Computed values

r2SCAN meta-GGA run on Sn₃N₄ (tin nitride) in #159 finished: calculated band-gap energy = 0.49 eV [experiment: Sn3N4 (γ, spinel, Fd-3m): band gap 1.6 eV (direct, approximate)]
HSE06 hybrid DFT run on CrMoO₆ (chromium molybdenum oxide), ultrathin sheet, +1% biaxial strain in its plane finished: calculated band-gap energy = 2.51 eV
DFT (PBEsol) run on Cu₄CoIrMoW in #38, +1% biaxial strain in the (001) plane, other dimensions held finished: calculated band-gap energy = 0.00 eV
HSE06@PBE run on Ta₂O₅ (tantalum oxide) in #8, +4.5% uniaxial strain along [001] finished: calculated band-gap energy = 4.80 eV [experiment: unstrained Ta2O5 (phase not stated): band gap 4.0 eV]
DFT (PBE) run on ZrTaGe₂ (zirconium tantalum germanide) in #25, at 5 GPa finished: calculated band-gap energy = 0.00 eV
HSE06 hybrid DFT run on Se in #152 finished: calculated band-gap energy = 1.06 eV [experiment: band gap 1.79 eV (hexagonal (grey, metallic), 300 K)]
r2SCAN meta-GGA run on intermetallic PtAgSn₂ in #164, on the lattice of PtCuSn2 finished: calculated band-gap energy = 0.00 eV
PBE+D4 run on CdZnTe₂ (cadmium zinc telluride) in #115 finished: calculated band-gap energy = 0.91 eV
r2SCAN+rVV10 run on MgAl2PbO6 in P4/mmm finished: calculated band-gap energy = 0.00 eV
DFT (PBEsol) run on NaAg₃Li₄S₄ (sodium silver lithium sulfide) in #215 finished: calculated band-gap energy = 1.10 eV
GFN1-xTB (tight binding) run on AlB₅N₆ in #189, +3% uniaxial strain along [1-100], other dimensions held finished: calculated band-gap energy = 2.16 eV
GW (G0W0@PBE) run on Ca₂NCl in #164 finished: calculated band-gap energy = 3.26 eV
DFT (PBEsol) run on intermetallic CuAl₃ in #166, +0.5% biaxial strain in the (11-20) plane finished: calculated band-gap energy = 0.00 eV
DFT-LDA run on Mo₂W₂STe₇ in #6, +2% uniaxial strain along [100] finished: calculated band-gap energy = 0.53 eV
HSE06@PBE run on SnGe₃O₈ in #71 finished: calculated band-gap energy = 3.00 eV
rSCAN run on Rb₃CsH₂Br₂ in #139 finished: calculated band-gap energy = 3.16 eV